Computed values

Compound & Space group & Case & Method & Remark & Result & experiment \\
\hline
pyrite-type SiO₂ & - & external pressure of 3 GPa & DFT (r2SCAN) & - & lowest ω_opt(Γ) (< 0 if imaginary) 347.3 1/cm; mean clamped-ion dielectric constant 3.719; n_∞ (orientational average) 1.928; optical anisotropy Δn (n_e − n_o) 0.000 & SiO2 (phase not stated) at ambient pressure: electronic permittivity = 2.3 (square of refractive index); SiO2 (quartz, P3121) at ambient pressure: refractive index = 1.54 (natural), size of the birefringence = 0.009 (approximate value) \\
YRhPdZn & F4̄3m & - & hybrid DFT (HSE06) & - & lowest ω_opt(Γ) (< 0 if imaginary) 118.6 1/cm & - \\
RbNaGe₂H₆ & Pm & - & DFT (PBEsol) & - & lowest ω_opt(Γ) (< 0 if imaginary) 56.66 1/cm; mean clamped-ion dielectric constant 4.155; n_∞ (orientational average) 2.038 & - \\
HfTiSi₂C₄ & P3m1 & - & DFT (PBEsol) & - & lowest ω_opt(Γ) (< 0 if imaginary) 32.80 1/cm & - \\
ScAg₂In₄ & P4/mmm & - & DFT (PBEsol) & - & lowest ω_opt(Γ) (< 0 if imaginary) 53.96 1/cm; basal-plane resistivity due to electron-phonon scattering at room temperature 15.43 micro-ohm cm; ρ_ph(300 K) along c 18.46 micro-ohm cm; electron-phonon interaction constant lambda 0.347; electronic mean free path at room temperature 10.57 nm & - \\
HgGeF₆ & R3̄ & - & DFT (r2SCAN) & - & lowest ω_opt(Γ) (< 0 if imaginary) 100.5 1/cm; mean clamped-ion dielectric constant 2.480; n_∞ (orientational average) 1.575 & - \\
SrPdCd₄ & P6̄m2 & - & DFT (PBEsol) & - & lowest ω_opt(Γ) (< 0 if imaginary) 44.47 1/cm & - \\
chalcopyrite LiInTe₂ & - & (110)-plane biaxial strain: +0.8% & r2SCAN+D3(BJ) & - & lowest ω_opt(Γ) (< 0 if imaginary) 44.61 1/cm; mean clamped-ion dielectric constant 6.442; n_∞ (orientational average) 2.538 & - \\
InSe & C2/m & (100)-plane biaxial strain: +1.5% & r2SCAN+D3(BJ) & doubtful: it relaxed to a cell whose proportions differ from the given one's by over 8% & lowest ω_opt(Γ) (< 0 if imaginary) 63.19 1/cm & - \\
SrWO4 & R-3m & - & DFT (PBEsol) & - & lowest ω_opt(Γ) (< 0 if imaginary) -192.7 1/cm; mean clamped-ion dielectric constant 7.219; n_∞ (orientational average) 2.687; optical anisotropy Δn (n_e − n_o) -0.540 & SrWO4 (scheelite, I41/a): refractive index = 1.8807 (single crystal, at 632.8 nm, along c, minimum deviation prism) \\
N & C2221 & at 2 GPa & r2SCAN+D3(BJ) & doubtful: two programs disagree under rVV10 & lowest ω_opt(Γ) (< 0 if imaginary) 72.58 1/cm & - \\
RbNiAsF6 & P3 & on the lattice of RbNiSbF6 & hybrid DFT (HSE06) & - & lowest ω_opt(Γ) (< 0 if imaginary) 53.47 1/cm & - \\